Within GGA-PBEsol, Ba2SrIn3Sn3H3 in R3 is found to have a volume of 24.9 Å³/atom.